monoclinic PtS2Se2V [Pm] | HSE06+D3(BJ) | computed band gap 0.00 eV
YbFCl [P4/nmm], at 3 GPa | HSE06 (remark: doubtful: two programs disagree under PBEsol; 4f levels left out) | computed band gap 7.27 eV